Relaxed structures from a DFT study of Al(C2H5)3 adsorbed on Al-terminated γ-TiAl(110) precovered with 2.9 CH3CH(CH3)O per nm²

They can include metastable forms and reference structures, such as a clean host or a free molecule. Learned potentials proposed many of the starting structures, and made any amorphous part.

A slab (Al49C18H43O4Ti36), relaxed in rev-vdW-DF2 with the first 48 atoms held:
150
Lattice="12.1905 0 0 -4.0635 11.2331 0 0 0 30" pbc="T T F"
Al 0 1.404 6
Al 4.064 1.404 6
Al 8.127 1.404 6
Al 0 4.212 6
Al 4.064 4.212 6
Al 8.127 4.212 6
Al 0 7.021 6
Al 4.064 7.021 6
Al 8.127 7.021 6
Al 0 9.829 6
Al 4.064 9.829 6
Al 8.127 9.829 6
Ti 2.032 0 7.404
Ti 6.095 0 7.404
Ti 10.159 0 7.404
Ti 2.032 2.808 7.404
Ti 6.095 2.808 7.404
Ti 10.159 2.808 7.404
Ti -2.032 5.617 7.404
Ti 2.032 5.617 7.404
Ti 6.095 5.617 7.404
Ti -2.032 8.425 7.404
Ti 2.032 8.425 7.404
Ti 6.095 8.425 7.404
Al 0 1.404 8.808
Al 4.064 1.404 8.808
Al 8.127 1.404 8.808
Al 0 4.212 8.808
Al 4.064 4.212 8.808
Al 8.127 4.212 8.808
Al 0 7.021 8.808
Al 4.064 7.021 8.808
Al 8.127 7.021 8.808
Al 0 9.829 8.808
Al 4.064 9.829 8.808
Al 8.127 9.829 8.808
Ti 2.032 0 10.212
Ti 6.095 0 10.212
Ti 10.159 0 10.212
Ti 2.032 2.808 10.212
Ti 6.095 2.808 10.212
Ti 10.159 2.808 10.212
Ti -2.032 5.617 10.212
Ti 2.032 5.617 10.212
Ti 6.095 5.617 10.212
Ti -2.032 8.425 10.212
Ti 2.032 8.425 10.212
Ti 6.095 8.425 10.212
Al -0.001 1.422 11.619
Al 4.064 1.41 11.611
Al 8.12 1.416 11.61
Al 0.005 4.212 11.639
Al 4.078 4.211 11.633
Al 8.108 4.209 11.635
Al 0.006 7.018 11.643
Al 4.079 7.018 11.629
Al 8.115 7.023 11.632
Al 0 9.812 11.617
Al 4.064 9.825 11.606
Al 8.124 9.82 11.611
Ti 6.09 0.013 12.904
Ti 10.151 0.002 12.9
Ti -2.043 11.225 12.906
Ti 2.082 5.611 12.986
Ti 10.117 5.616 12.982
Ti 2.045 8.424 13.034
Ti 6.096 8.421 13.04
Ti 2.055 2.805 13.052
Ti 6.089 2.814 13.075
Ti 10.139 2.818 13.053
Ti 6.119 5.607 13.12
Ti -2.027 8.419 13.061
Al 4.054 7.018 14.34
Al 0.026 1.426 14.405
Al 4.065 1.408 14.434
Al 8.152 1.417 14.422
Al -0.026 4.173 14.396
Al 4.037 4.222 14.383
Al 8.154 4.222 14.411
Al -0.001 7.045 14.434
Al 8.158 7.029 14.365
Al 0.049 9.806 14.396
Al 4.087 9.799 14.407
Al 8.136 9.817 14.418
O 0.192 5.582 15.646
O 12.055 0.027 15.688
O -0.122 11.19 15.7
O 3.963 11.212 15.687
H -2.041 10.952 16.437
H 2.05 11.202 16.493
Al 6.306 5.341 16.637
H 6.188 10.919 16.647
H 3.929 4.18 16.681
H 2.446 6.662 16.696
H 6.239 7.982 16.677
H 10.654 2.113 16.782
H 8.73 4.066 16.753
C 11.264 0.029 16.923
H 1.349 4.459 16.93
C -1.026 11.06 16.85
C 3.088 11.195 16.867
H 5.185 3.008 17.03
C 0.73 5.376 16.994
H -0.776 8.91 17.002
H 3.117 9.032 17.046
H 2.841 1.972 17.109
H 7.26 2.118 17.077
H 4.709 7.274 17.146
H 8.794 5.761 17.159
C 4.877 4.044 17.255
C 8.176 4.854 17.31
C 5.804 7.179 17.297
C 1.611 6.54 17.401
H 1.033 7.477 17.419
C 11.196 1.445 17.471
H 7.996 9.311 17.465
H 0.022 1.845 17.626
H -1.082 4.345 17.596
C -0.653 9.809 17.628
C 3.116 1.081 17.696
C 7.407 1.212 17.684
C 3.349 9.922 17.651
C -0.429 5.154 17.95
C 7.824 10.3 17.917
H -1.038 6.068 18.034
H 0.391 9.862 17.975
H 4.403 9.863 17.963
H 4.133 1.227 18.09
H 8.432 1.221 18.084
H -3.409 10.689 18.291
H 10.677 1.454 18.442
H 2.021 6.366 18.408
H 6.706 1.258 18.532
H -1.305 9.696 18.507
H 2.425 1.005 18.55
H 2.72 9.895 18.555
C 4.493 4.181 18.74
C 8.193 4.463 18.801
C 6.13 7.417 18.782
H 7.152 10.164 18.777
H 3.703 3.47 19.041
H 7.599 3.558 18.994
H -0.05 4.891 18.95
H 4.116 5.191 18.963
H 7.219 7.454 18.95
H 9.216 4.261 19.166
H 5.716 8.368 19.163
H 5.355 4.007 19.404
H 7.777 5.26 19.434
H 5.735 6.621 19.431

A slab (Al49C18H43O4Ti36), relaxed in rev-vdW-DF2 with the first 48 atoms held:
150
Lattice="12.1905 0 0 -4.0635 11.2331 0 0 0 30" pbc="T T F"
Al 0 1.404 6
Al 4.064 1.404 6
Al 8.127 1.404 6
Al 0 4.212 6
Al 4.064 4.212 6
Al 8.127 4.212 6
Al 0 7.021 6
Al 4.064 7.021 6
Al 8.127 7.021 6
Al 0 9.829 6
Al 4.064 9.829 6
Al 8.127 9.829 6
Ti 2.032 0 7.404
Ti 6.095 0 7.404
Ti 10.159 0 7.404
Ti 2.032 2.808 7.404
Ti 6.095 2.808 7.404
Ti 10.159 2.808 7.404
Ti -2.032 5.617 7.404
Ti 2.032 5.617 7.404
Ti 6.095 5.617 7.404
Ti -2.032 8.425 7.404
Ti 2.032 8.425 7.404
Ti 6.095 8.425 7.404
Al 0 1.404 8.808
Al 4.064 1.404 8.808
Al 8.127 1.404 8.808
Al 0 4.212 8.808
Al 4.064 4.212 8.808
Al 8.127 4.212 8.808
Al 0 7.021 8.808
Al 4.064 7.021 8.808
Al 8.127 7.021 8.808
Al 0 9.829 8.808
Al 4.064 9.829 8.808
Al 8.127 9.829 8.808
Ti 2.032 0 10.212
Ti 6.095 0 10.212
Ti 10.159 0 10.212
Ti 2.032 2.808 10.212
Ti 6.095 2.808 10.212
Ti 10.159 2.808 10.212
Ti -2.032 5.617 10.212
Ti 2.032 5.617 10.212
Ti 6.095 5.617 10.212
Ti -2.032 8.425 10.212
Ti 2.032 8.425 10.212
Ti 6.095 8.425 10.212
Al -0.001 1.411 11.614
Al 4.059 1.418 11.612
Al 8.124 1.42 11.618
Al 0.014 4.207 11.631
Al 4.046 4.209 11.636
Al 8.132 4.212 11.638
Al 0.014 7.019 11.631
Al 4.05 7.023 11.634
Al 8.133 7.02 11.638
Al 0 9.824 11.607
Al 4.059 9.818 11.611
Al 8.127 9.815 11.617
Ti 2.028 0.015 12.905
Ti 6.086 0.002 12.901
Ti 6.081 11.224 12.906
Ti -1.985 5.612 12.965
Ti 6.061 5.617 12.98
Ti -2.022 8.423 13.038
Ti 2.025 8.418 13.045
Ti 2.032 2.813 13.075
Ti 6.092 2.824 13.059
Ti 10.162 2.805 13.051
Ti 2.054 5.606 13.123
Ti 6.105 8.416 13.059
Al 0.003 1.418 14.428
Al 4.096 1.42 14.426
Al 8.139 1.422 14.414
Al -0.034 4.216 14.365
Al 4.098 4.223 14.409
Al 8.098 4.194 14.427
Al -0.022 7.014 14.355
Al 4.093 7.029 14.365
Al 8.115 7.037 14.425
Al 0.021 9.802 14.411
Al 4.078 9.809 14.412
Al 8.168 9.807 14.4
O 7.985 0.007 15.684
O 8.348 5.614 15.684
O -0.095 11.214 15.691
O 8.002 11.206 15.691
H -1.884 5.582 16.367
H 6.074 11.106 16.442
H 2.067 0.013 16.521
H 2.114 10.86 16.622
H 0.078 4.181 16.744
H 4.887 4.183 16.728
Al 2.408 5.339 16.706
H 2.125 7.978 16.744
C 9.29 5.587 16.809
C 7.098 11.12 16.847
H 6.636 2.069 16.861
C -0.955 11.204 16.883
C 3.124 11.192 16.916
H 1.315 2.967 17.009
H 9.248 3.434 16.96
H 9.279 7.734 17.028
H -0.955 9.035 17.023
H 7.155 8.954 16.959
H 3.329 2.119 17.122
H 4.902 5.873 17.142
H 11.181 2.034 17.154
H 0.667 7.125 17.216
C 1.027 3.992 17.299
C 4.325 4.942 17.313
C 1.769 7.134 17.36
H 3.933 9.224 17.385
C 7.128 1.344 17.53
C 9.07 4.314 17.599
C 9.109 6.837 17.642
C 7.381 9.828 17.59
C -0.72 9.913 17.645
C 11.352 1.107 17.721
C 3.415 1.198 17.719
H 8.145 1.698 17.753
H 8.437 9.784 17.896
C 3.751 10.194 17.873
H 8.039 4.271 17.985
H 0.33 9.834 17.968
H 0.182 1.139 18.134
H 4.43 1.146 18.136
H 8.093 6.881 18.065
H 4.704 10.577 18.262
H 9.772 4.266 18.446
H 6.57 1.316 18.479
H -2.353 6.848 18.467
H 6.759 9.758 18.495
H -1.36 9.879 18.541
H 10.641 1.081 18.562
H 2.701 1.274 18.555
H 3.078 10.022 18.725
C 0.684 4.06 18.797
C 4.419 4.542 18.8
C 2.085 7.383 18.846
H 3.893 3.597 19.003
H 3.169 7.491 19.011
H -0.06 3.302 19.101
H 5.467 4.404 19.123
H 0.262 5.042 19.064
H 1.608 8.301 19.238
H 1.572 3.91 19.432
H 3.975 5.304 19.458
H 1.748 6.558 19.489

A slab (Al49C18H43O4Ti36), relaxed in rev-vdW-DF2 with the first 48 atoms held:
150
Lattice="12.1905 0 0 -4.0635 11.2331 0 0 0 30" pbc="T T F"
Al 0 1.404 6
Al 4.064 1.404 6
Al 8.127 1.404 6
Al 0 4.212 6
Al 4.064 4.212 6
Al 8.127 4.212 6
Al 0 7.021 6
Al 4.064 7.021 6
Al 8.127 7.021 6
Al 0 9.829 6
Al 4.064 9.829 6
Al 8.127 9.829 6
Ti 2.032 0 7.404
Ti 6.095 0 7.404
Ti 10.159 0 7.404
Ti 2.032 2.808 7.404
Ti 6.095 2.808 7.404
Ti 10.159 2.808 7.404
Ti -2.032 5.617 7.404
Ti 2.032 5.617 7.404
Ti 6.095 5.617 7.404
Ti -2.032 8.425 7.404
Ti 2.032 8.425 7.404
Ti 6.095 8.425 7.404
Al 0 1.404 8.808
Al 4.064 1.404 8.808
Al 8.127 1.404 8.808
Al 0 4.212 8.808
Al 4.064 4.212 8.808
Al 8.127 4.212 8.808
Al 0 7.021 8.808
Al 4.064 7.021 8.808
Al 8.127 7.021 8.808
Al 0 9.829 8.808
Al 4.064 9.829 8.808
Al 8.127 9.829 8.808
Ti 2.032 0 10.212
Ti 6.095 0 10.212
Ti 10.159 0 10.212
Ti 2.032 2.808 10.212
Ti 6.095 2.808 10.212
Ti 10.159 2.808 10.212
Ti -2.032 5.617 10.212
Ti 2.032 5.617 10.212
Ti 6.095 5.617 10.212
Ti -2.032 8.425 10.212
Ti 2.032 8.425 10.212
Ti 6.095 8.425 10.212
Al 0.002 1.414 11.617
Al 4.071 1.413 11.61
Al 8.121 1.413 11.606
Al -0.001 4.205 11.629
Al 4.076 4.219 11.634
Al 8.111 4.214 11.632
Al -0.003 7.02 11.634
Al 4.077 7.023 11.642
Al 8.119 7.024 11.634
Al 0.003 9.817 11.613
Al 4.065 9.815 11.608
Al 8.129 9.817 11.613
Ti 2.037 0.003 12.899
Ti 6.108 0.004 12.905
Ti 6.092 11.215 12.916
Ti 2.048 2.81 13.046
Ti 10.142 2.799 13.033
Ti 2.051 5.615 12.974
Ti 10.126 5.608 12.978
Ti -2.017 8.421 13.044
Ti 2.01 8.416 13.046
Ti 6.087 2.83 13.056
Ti 6.074 5.636 13.123
Ti 6.105 8.416 13.079
Al 8.151 4.215 14.349
Al -0.022 1.416 14.399
Al 4.049 1.428 14.41
Al 8.111 1.434 14.42
Al 0.015 4.16 14.383
Al 4.026 4.227 14.398
Al 3.996 7.034 14.394
Al 8.186 7.021 14.361
Al -0.02 9.812 14.404
Al 4.034 9.819 14.411
Al 8.13 9.809 14.422
Al -0.001 7.024 14.462
O 0.162 0.014 15.684
O 8.136 0.017 15.693
O -0.084 5.538 15.674
O 0.076 11.224 15.685
H 2.071 0.223 16.444
H 5.911 0.44 16.622
H 7.848 6.119 16.719
H 1.587 9.193 16.708
C 1.059 0.084 16.849
H 3.93 3.785 16.84
Al 5.26 6.07 16.829
H 3.734 8.291 16.832
C 4.94 0.01 16.911
H 10.825 3.527 16.874
H 6.434 11.133 16.943
H -2.77 9.162 16.962
C 8.365 0.012 17.139
H 0.79 2.219 17.103
C -0.147 5.313 17.119
H 5.65 9.545 17.062
H 9.124 2.038 17.244
H 9.902 5.013 17.205
H 7.24 7.685 17.249
H 2.842 6.874 17.347
H 7.352 1.927 17.423
H 5.589 3.554 17.368
C -1.365 4.466 17.45
H 0.779 4.762 17.381
C 7.113 6.597 17.399
C 3.822 7.377 17.445
C 1.037 9.827 17.42
C 5.627 10.58 17.437
H 3.931 1.832 17.53
C 4.725 4.238 17.469
H -1.054 7.223 17.546
H 0.739 7.222 17.606
H 0.041 9.391 17.589
C -3.058 10.004 17.613
H 3.485 10.65 17.58
C 0.684 1.293 17.692
C 8.306 1.435 17.67
C -0.163 6.643 17.839
C 4.278 0.885 17.959
H 8.129 9.806 18.017
H -0.349 1.225 18.063
H 3.427 0.365 18.423
H 1.573 9.819 18.382
H -1.372 4.218 18.523
H -2.353 10.034 18.459
H 5.805 10.56 18.524
H 1.356 1.374 18.56
H 5.004 1.121 18.754
H 8.417 1.433 18.766
C 7.483 6.214 18.844
C 4.211 4.262 18.919
H -0.197 6.485 18.928
C 4.059 7.79 18.911
H 3.297 4.871 19.006
H 7.425 5.123 18.996
H 5.039 8.275 19.044
H 8.51 6.521 19.113
H 3.961 3.257 19.303
H 3.296 8.505 19.271
H 4.953 4.692 19.611
H 6.806 6.677 19.579
H 4.034 6.929 19.594

A slab (Al49C18H43O4Ti36), relaxed in rev-vdW-DF2 with the first 48 atoms held:
150
Lattice="12.1905 0 0 -4.0635 11.2331 0 0 0 30" pbc="T T F"
Al 0 1.404 6
Al 4.064 1.404 6
Al 8.127 1.404 6
Al 0 4.212 6
Al 4.064 4.212 6
Al 8.127 4.212 6
Al 0 7.021 6
Al 4.064 7.021 6
Al 8.127 7.021 6
Al 0 9.829 6
Al 4.064 9.829 6
Al 8.127 9.829 6
Ti 2.032 0 7.404
Ti 6.095 0 7.404
Ti 10.159 0 7.404
Ti 2.032 2.808 7.404
Ti 6.095 2.808 7.404
Ti 10.159 2.808 7.404
Ti -2.032 5.617 7.404
Ti 2.032 5.617 7.404
Ti 6.095 5.617 7.404
Ti -2.032 8.425 7.404
Ti 2.032 8.425 7.404
Ti 6.095 8.425 7.404
Al 0 1.404 8.808
Al 4.064 1.404 8.808
Al 8.127 1.404 8.808
Al 0 4.212 8.808
Al 4.064 4.212 8.808
Al 8.127 4.212 8.808
Al 0 7.021 8.808
Al 4.064 7.021 8.808
Al 8.127 7.021 8.808
Al 0 9.829 8.808
Al 4.064 9.829 8.808
Al 8.127 9.829 8.808
Ti 2.032 0 10.212
Ti 6.095 0 10.212
Ti 10.159 0 10.212
Ti 2.032 2.808 10.212
Ti 6.095 2.808 10.212
Ti 10.159 2.808 10.212
Ti -2.032 5.617 10.212
Ti 2.032 5.617 10.212
Ti 6.095 5.617 10.212
Ti -2.032 8.425 10.212
Ti 2.032 8.425 10.212
Ti 6.095 8.425 10.212
Al -0.003 1.411 11.614
Al 4.045 1.408 11.626
Al 8.151 1.407 11.639
Al -0.015 4.226 11.619
Al 4.059 4.201 11.629
Al 8.144 4.194 11.639
Al -0.009 7.027 11.629
Al 4.067 7.023 11.633
Al 8.135 7.012 11.627
Al -0.017 9.825 11.619
Al 4.081 9.839 11.633
Al 8.125 9.814 11.605
Ti 6.082 0.004 12.904
Ti 10.25 0.027 13.01
Ti 1.992 2.803 13.007
Ti 2.009 5.614 12.96
Ti 6.126 5.607 12.958
Ti 2.055 8.427 13.028
Ti 6.08 8.438 13.029
Ti -2.103 11.212 12.977
Ti 6.089 2.795 13.057
Ti 10.208 2.809 13.091
Ti 10.136 5.619 13.104
Ti -2.044 8.398 13.056
Al 0.04 4.244 14.338
Al 0.057 7.008 14.344
Al 8.12 9.812 14.339
Al 4.015 1.429 14.42
Al 8.117 1.431 14.442
Al 4.064 4.159 14.366
Al 8.084 4.208 14.377
Al 4.079 7.048 14.436
Al 8.048 7.024 14.372
Al 0.033 9.766 14.385
Al 4.006 9.81 14.419
Al 0.124 1.409 14.705
O 3.961 5.565 15.614
O -0.044 11.195 15.611
O 4.074 11.208 15.691
O 0.393 1.345 16.445
H 9.966 0.158 16.649
H -0.567 7.835 16.799
H 7.186 8.05 16.857
C 4.851 11.206 16.937
C 3.688 5.334 17.037
Al 9.405 6.532 16.953
H 1.999 6.692 17.038
H 5.145 9.056 16.953
H 2.82 1.817 17.103
H 0.365 3.938 17.125
H 9.601 3.983 17.053
H 3.054 4.428 17.073
H 7.887 4.407 17.093
C -0.3 11.112 17.052
H -0.248 6.134 17.157
H 8.649 8.974 17.174
H -1.265 10.582 17.167
H 8.458 2.064 17.312
H 10.861 2.106 17.306
H 5.535 4.22 17.29
H 0.914 9.316 17.266
C -0.897 6.986 17.431
C 8.128 8.03 17.432
H 4.588 1.834 17.472
C 8.876 4.681 17.511
H 1.783 10.853 17.492
C 3.64 1.284 17.606
C -0.269 1.903 17.564
C 2.917 6.503 17.613
H 3.536 7.413 17.605
C 4.736 9.848 17.601
C 5.009 5.074 17.742
H 5.664 5.957 17.663
C 0.836 10.331 17.686
C 8.403 1.092 17.824
H 3.685 9.619 17.831
C 0.357 3.237 17.976
H 7.358 0.913 18.117
H 1.395 3.094 18.312
H 7.463 11.172 18.403
H 5.306 9.838 18.541
C -0.223 0.897 18.712
H 3.414 1.248 18.683
H 9.011 1.155 18.738
H 2.637 6.289 18.656
H -0.214 3.702 18.795
H 4.839 4.856 18.808
H 0.686 10.242 18.773
C -0.666 7.349 18.91
C 7.8 7.997 18.938
H 0.823 0.706 18.999
C 8.851 4.478 19.038
H 0.396 7.547 19.137
H 7.125 7.163 19.183
H -1.228 8.253 19.194
H 8.595 3.443 19.325
H 7.301 8.923 19.275
H 9.83 4.7 19.491
H 8.117 5.135 19.527
H 11.428 1.271 19.598
H -0.993 6.542 19.585
H 8.697 7.878 19.565

A slab (Al49C18H43O4Ti36), relaxed in rev-vdW-DF2 with the first 48 atoms held:
150
Lattice="12.1905 0 0 -4.0635 11.2331 0 0 0 30" pbc="T T F"
Al 0 1.404 6
Al 4.064 1.404 6
Al 8.127 1.404 6
Al 0 4.212 6
Al 4.064 4.212 6
Al 8.127 4.212 6
Al 0 7.021 6
Al 4.064 7.021 6
Al 8.127 7.021 6
Al 0 9.829 6
Al 4.064 9.829 6
Al 8.127 9.829 6
Ti 2.032 0 7.404
Ti 6.095 0 7.404
Ti 10.159 0 7.404
Ti 2.032 2.808 7.404
Ti 6.095 2.808 7.404
Ti 10.159 2.808 7.404
Ti -2.032 5.617 7.404
Ti 2.032 5.617 7.404
Ti 6.095 5.617 7.404
Ti -2.032 8.425 7.404
Ti 2.032 8.425 7.404
Ti 6.095 8.425 7.404
Al 0 1.404 8.808
Al 4.064 1.404 8.808
Al 8.127 1.404 8.808
Al 0 4.212 8.808
Al 4.064 4.212 8.808
Al 8.127 4.212 8.808
Al 0 7.021 8.808
Al 4.064 7.021 8.808
Al 8.127 7.021 8.808
Al 0 9.829 8.808
Al 4.064 9.829 8.808
Al 8.127 9.829 8.808
Ti 2.032 0 10.212
Ti 6.095 0 10.212
Ti 10.159 0 10.212
Ti 2.032 2.808 10.212
Ti 6.095 2.808 10.212
Ti 10.159 2.808 10.212
Ti -2.032 5.617 10.212
Ti 2.032 5.617 10.212
Ti 6.095 5.617 10.212
Ti -2.032 8.425 10.212
Ti 2.032 8.425 10.212
Ti 6.095 8.425 10.212
Al 0.001 1.416 11.62
Al 4.07 1.414 11.612
Al 8.122 1.413 11.605
Al 0.003 4.209 11.634
Al 4.075 4.213 11.634
Al 8.109 4.213 11.631
Al 0.006 7.019 11.642
Al 4.073 7.018 11.636
Al 8.116 7.028 11.631
Al 0.005 9.812 11.615
Al 4.063 9.82 11.609
Al 8.13 9.82 11.612
Ti 6.1 0.012 12.904
Ti -2.023 11.226 12.905
Ti 6.09 11.227 12.9
Ti 2.038 2.805 13.047
Ti 10.132 2.812 13.045
Ti 2.064 5.609 12.986
Ti 10.117 5.617 12.97
Ti 2.027 8.421 13.042
Ti 6.082 8.419 13.045
Ti 6.104 2.823 13.065
Ti 6.117 5.616 13.119
Ti -2.011 8.417 13.067
Al -0.023 1.413 14.404
Al 4.051 1.435 14.419
Al 8.102 1.422 14.416
Al -0.057 4.165 14.388
Al 4.032 4.222 14.369
Al 8.162 4.231 14.414
Al 4.039 7.014 14.359
Al 8.164 7.03 14.354
Al -0.007 9.821 14.415
Al 4.038 9.803 14.423
Al 8.108 9.803 14.401
Al -0.004 7.027 14.458
O 4.154 0.01 15.694
O 8.217 0.001 15.692
O 0.178 5.545 15.664
O -3.986 11.219 15.679
H -2.082 11.17 16.493
Al 6.522 5.448 16.637
H 5.951 10.818 16.64
H 5.885 0.45 16.738
H 9.757 2.043 16.684
H 4.29 4.022 16.689
H 9.015 4.261 16.689
H 1.611 4.481 16.704
H 6.405 8.09 16.675
H 1.59 9.227 16.745
H 2.227 6.904 16.775
C 9.031 0.004 16.915
C 0.842 5.245 16.939
C -3.118 11.207 16.865
C 4.893 0.016 16.96
H 1.013 2.132 17.037
H -3.259 9.05 17.089
H 5.663 3.092 17.246
H 8.998 5.919 17.211
C 5.197 4.091 17.331
C 8.412 4.981 17.279
H 4.929 7.345 17.265
C 6.035 7.279 17.326
C 9.178 1.433 17.397
H -0.732 3.831 17.442
C 0.968 9.817 17.434
H 8.182 1.889 17.52
C 1.517 6.476 17.499
H -0.032 9.356 17.494
C 0.718 1.259 17.64
H 3.808 1.808 17.556
H 4.08 9.365 17.586
C -3.417 9.966 17.683
H 0.766 7.235 17.758
H -0.341 1.36 17.914
C -0.197 4.68 17.892
C 4.164 0.864 17.989
H 7.735 9.97 18.045
C 4.301 10.373 17.968
H -0.939 5.452 18.144
H 3.369 10.842 18.314
H 3.308 0.315 18.406
H 9.681 1.462 18.376
H 2.07 6.213 18.415
H 1.421 9.775 18.436
H 1.314 1.27 18.564
H -2.75 9.918 18.559
C 8.366 4.483 18.736
H 4.845 1.111 18.819
H 7.722 3.598 18.848
H 0.287 4.335 18.82
C 4.708 4.349 18.765
C 6.493 7.509 18.776
H 4.97 10.268 18.835
H 4.251 5.348 18.857
H 7.591 7.475 18.858
H 3.949 3.617 19.097
H 9.365 4.202 19.116
H 6.175 8.487 19.178
H 7.967 5.252 19.414
H 5.532 4.309 19.494
H 6.096 6.745 19.462

A slab (Al49C18H43O4Ti36), relaxed in rev-vdW-DF2 with the first 48 atoms held:
150
Lattice="12.1905 0 0 -4.0635 11.2331 0 0 0 30" pbc="T T F"
Al 0 1.404 6
Al 4.064 1.404 6
Al 8.127 1.404 6
Al 0 4.212 6
Al 4.064 4.212 6
Al 8.127 4.212 6
Al 0 7.021 6
Al 4.064 7.021 6
Al 8.127 7.021 6
Al 0 9.829 6
Al 4.064 9.829 6
Al 8.127 9.829 6
Ti 2.032 0 7.404
Ti 6.095 0 7.404
Ti 10.159 0 7.404
Ti 2.032 2.808 7.404
Ti 6.095 2.808 7.404
Ti 10.159 2.808 7.404
Ti -2.032 5.617 7.404
Ti 2.032 5.617 7.404
Ti 6.095 5.617 7.404
Ti -2.032 8.425 7.404
Ti 2.032 8.425 7.404
Ti 6.095 8.425 7.404
Al 0 1.404 8.808
Al 4.064 1.404 8.808
Al 8.127 1.404 8.808
Al 0 4.212 8.808
Al 4.064 4.212 8.808
Al 8.127 4.212 8.808
Al 0 7.021 8.808
Al 4.064 7.021 8.808
Al 8.127 7.021 8.808
Al 0 9.829 8.808
Al 4.064 9.829 8.808
Al 8.127 9.829 8.808
Ti 2.032 0 10.212
Ti 6.095 0 10.212
Ti 10.159 0 10.212
Ti 2.032 2.808 10.212
Ti 6.095 2.808 10.212
Ti 10.159 2.808 10.212
Ti -2.032 5.617 10.212
Ti 2.032 5.617 10.212
Ti 6.095 5.617 10.212
Ti -2.032 8.425 10.212
Ti 2.032 8.425 10.212
Ti 6.095 8.425 10.212
Al -0.002 1.414 11.609
Al 4.062 1.419 11.617
Al 8.124 1.412 11.609
Al -0.007 4.205 11.63
Al 4.069 4.214 11.641
Al 8.133 4.207 11.631
Al -0.006 7.028 11.632
Al 4.069 7.02 11.643
Al 8.134 7.028 11.63
Al -0.002 9.818 11.61
Al 4.062 9.813 11.618
Al 8.125 9.822 11.61
Ti 10.149 0.01 12.908
Ti -2.039 11.227 12.905
Ti 2.02 11.226 12.909
Ti 6.087 2.803 13.047
Ti 1.994 5.617 12.987
Ti 6.146 5.618 12.971
Ti 2.048 2.812 13.057
Ti 10.159 2.816 13.054
Ti -2.02 5.619 13.06
Ti -2.034 8.42 13.058
Ti 2.046 8.419 13.062
Ti 6.09 8.429 13.052
Al 0.028 1.432 14.398
Al 4.077 1.4 14.433
Al 8.147 1.434 14.41
Al 0.02 4.215 14.358
Al 4.042 4.189 14.429
Al 8.105 4.217 14.366
Al 0.025 7.017 14.369
Al 4.047 7.038 14.434
Al 8.109 7.018 14.363
Al 0.029 9.799 14.41
Al 4.078 9.827 14.436
Al 8.142 9.81 14.416
O 8.016 0.036 15.714
O 12.077 0.02 15.684
O 4.278 5.607 15.691
O -0.107 11.191 15.715
H 6.227 5.683 16.39
H 10.186 0.02 16.534
H -2.011 11.102 16.53
H 6.135 0.223 16.566
C 5.211 5.608 16.824
C 7.177 0.111 16.913
C 11.234 0.053 16.879
H 5.305 3.448 16.919
C -0.97 11.124 16.898
H 11.187 2.219 17
H -0.87 8.955 17.029
H 7.512 2.25 17.122
H -0.367 5.887 17.077
H 5.084 7.75 17.103
H 7.293 9.139 17.15
H 2.911 9.19 17.104
H 3.055 2.042 17.165
H 2.079 5.467 17.31
H 9.565 6.95 17.305
H 1.259 3.91 17.386
H 8.736 4.538 17.393
C 11.488 1.355 17.621
C 5.087 4.301 17.583
H 7.819 6.874 17.556
C 3.311 1.137 17.737
C 7.583 1.331 17.725
C 4.932 6.827 17.684
C -0.671 9.84 17.656
C 3.255 10.052 17.698
C 7.468 10.061 17.726
H 0.364 1.46 17.872
C 1.368 4.876 17.909
H 4.078 4.179 18.001
C 8.789 6.616 18.013
H 0.381 9.81 17.977
H 4.305 9.886 17.985
H 4.359 1.214 18.065
H 8.617 1.233 18.091
C 0.019 5.591 18.074
H 3.897 6.812 18.06
H 8.514 10.06 18.07
C 8.914 5.114 18.325
H 5.818 4.28 18.406
H 5.618 6.848 18.545
H 2.672 1.109 18.635
H 6.918 1.446 18.595
H 10.909 1.375 18.557
H 0.173 6.555 18.603
H -1.309 9.77 18.55
H 6.812 10.039 18.611
H 2.652 10.097 18.618
H 1.838 4.664 18.883
H 8.888 7.237 18.921
Al -1.468 4.654 18.974
H 8.126 4.793 19.029
H 0.635 2.446 20.191
H 10.274 2.635 20.479
C -1.247 3.51 20.576
C 0.167 3.062 20.975
H 0.833 3.924 21.136
H 10.494 4.092 21.407
H 0.176 2.468 21.903
